First-principles data

Ca3AlN3 (P21/c), temperature: 300, grain: 20
functional: Boltzmann equation in PET-MAD, on a structure that the potential relaxed and DFT didn't
mean lattice thermal conductivity at 300 K by the Boltzmann equation in a learned potential: 3.18 W/(m K)
lattice thermal conductivity in its best direction at 300 K by the Boltzmann equation in a learned potential: 3.55 W/(m K)
lattice thermal conductivity in its worst direction at 300 K by the Boltzmann equation in a learned potential: 2.78 W/(m K)
ratio of the best direction's lattice thermal conductivity to the worst's at 300 K by the Boltzmann equation in a learned potential: 1.28
mean lattice thermal conductivity with one isotope of each element at 300 K by the Boltzmann equation in a learned potential: 3.20 W/(m K)
mean width of the phonons, as a share of their frequency, at 300 K by the Boltzmann equation in a learned potential: 2.59 %

sillimanite (Al2SiO5) (Pnma), (010) surface
functional: r2SCAN+rVV10
surface energy: 0.95 J/m2

trigonal Ga₅Co₆Cr (P3̄m1)
functional: DFT-r2SCAN
shear modulus: 94 GPa
Young's modulus: 242 GPa

lime (calcium oxide)
functional: DFT-r2SCAN
shear modulus: 82 GPa
Young's modulus: 200 GPa
expt.: shear modulus 81 GPa (rock salt, 298 K, Hill average of single-crystal constants, ultrasonic pulse), Young's modulus 200 GPa (ceramic)

orthorhombic La₂Sr₂O₅ (Cmce)
functional: DFT-HSE06
computed least direct gap: 4.95 eV

trigonal Pd₂₅Ge₉ (112̄0) (P3̄)
functional: r2SCAN+rVV10
work function: 4.72 eV

tetragonal ordered CdTe₀.₂₅Se₀.₇₅ (I4̄2m), start: r²SCAN, carriers: electrons
functional: G0W0@r2SCAN, with spin-orbit coupling where it matters, averaged at 300 K, over all directions
mean electron mass by G0W0: 0.111 mₑ

orthorhombic CoMnP (100) (Pnma)
functional: DFT-r2SCAN
surface energy: 1.97 J/m2

cubic BeTi (Pm3̄m)
functional: DFT-r2SCAN
bulk modulus: 130 GPa

Sc6Mg2N (Fm-3m), (100) surface
functional: DFT-r2SCAN
surface energy: 1.24 J/m2

orthorhombic ordered Cd₀.₈Zn₀.₂O (Cmc2₁), temperature: 300
functional: DFT-r2SCAN
lattice thermal conductivity in its best direction at 300 K by the Boltzmann equation in r2SCAN: 7.08 W/(m K)
mean lattice thermal conductivity with one isotope of each element at 300 K by the Boltzmann equation in r2SCAN: 5.16 W/(m K)
share of the heat-carrying phonons' scattering that is by four-phonon collisions at 300 K by the Boltzmann equation in r2SCAN: 15.4 %
free path beyond which half of the heat is carried at 300 K by the Boltzmann equation in r2SCAN: 15.3 nm
lattice thermal conductivity along a at 300 K by the Boltzmann equation in r2SCAN: 3.59 W/(m K)
lattice thermal conductivity along b at 300 K by the Boltzmann equation in r2SCAN: 4.51 W/(m K)

tetragonal CdAu₅Sr (I4̄m2), spin-unpolarized
functional: DFT-r2SCAN
volume: 20.6 Å³/atom